Computed values

formula	symmetry	system	theory	result
TiTa₂W	No. 123	at the lattice parameters of TiTa₂Cr	SevenNet-l3i5 (machine-learned potential)	frequency of the lowest Γ-point optical mode (negative values denote imaginary frequencies) 93.59 1/cm
Sc₃IrGaAl₂Ge₂	No. 38	-	PET-OMat-S (machine-learned potential)	frequency of the lowest Γ-point optical mode (negative values denote imaginary frequencies) 116.4 1/cm
akimotoite (MgSiO₃)	-	-	GGA-PBEsol	frequency of the lowest Γ-point optical mode (negative values denote imaginary frequencies) 279.4 1/cm
LaAgCuAl3	P-6m2	-	PET-MAD-S 1.6 (machine-learned potential)	frequency of the lowest Γ-point optical mode (negative values denote imaginary frequencies) 101.8 1/cm
Hf₂Zr₃In	No. 123	-	PET-OMat-S (machine-learned potential)	frequency of the lowest Γ-point optical mode (negative values denote imaginary frequencies) 49.14 1/cm
ordered PbSnS₁.₅Te₀.₅	No. 38	-	DFT-LDA	frequency of the lowest Γ-point optical mode (negative values denote imaginary frequencies) -41.07 1/cm
Sr₆S₅Se	No. 12	(001) plane strained biaxially by +0.75%	HSE06 hybrid DFT	frequency of the lowest Γ-point optical mode (negative values denote imaginary frequencies) 93.90 1/cm
La₃Y₃Bi₃Te₂Se	No. 8	-	GGA-PBEsol	frequency of the lowest Γ-point optical mode (negative values denote imaginary frequencies) 47.92 1/cm
LiHgBiF₆	No. 143	-	GGA-PBEsol	frequency of the lowest Γ-point optical mode (negative values denote imaginary frequencies) 57.37 1/cm; average high-frequency dielectric constant 3.479; directionally averaged long-wavelength refractive index 1.865; Δn (n_e − n_o) 0.046
hexagonal close-packed Rb	-	-	GGA-PBEsol	frequency of the lowest Γ-point optical mode (negative values denote imaginary frequencies) 19.93 1/cm
TaVMn	Imma	-	PET-OMat-S (machine-learned potential)	frequency of the lowest Γ-point optical mode (negative values denote imaginary frequencies) 142.7 1/cm
RbAgBr₂	No. 129	-	r2SCAN meta-GGA	frequency of the lowest Γ-point optical mode (negative values denote imaginary frequencies) 23.09 1/cm; average high-frequency dielectric constant 3.190; directionally averaged long-wavelength refractive index 1.786; Δn (n_e − n_o) -0.055
Al₄As₃Bi	No. 38	-	r2SCAN meta-GGA	frequency of the lowest Γ-point optical mode (negative values denote imaginary frequencies) 46.49 1/cm
NaLi2AcP2	P-3m1	-1.5% biaxial strain in the (0001) plane	r2SCAN meta-GGA	frequency of the lowest Γ-point optical mode (negative values denote imaginary frequencies) 102.5 1/cm; average high-frequency dielectric constant 8.454; directionally averaged long-wavelength refractive index 2.908
ZnIn₄Sb₄S	No. 160	-	GGA-PBEsol	frequency of the lowest Γ-point optical mode (negative values denote imaginary frequencies) 20.26 1/cm
W₃Te₄	No. 176	+1.5% axial strain in the [11̄00] direction	GGA-PBEsol	frequency of the lowest Γ-point optical mode (negative values denote imaginary frequencies) 50.12 1/cm